- 3C-SiC [F-43m], Zn on Si's site, charge -2: DFT-HSE06 Zn self-force constant (same in all directions) 13.3 eV/Å²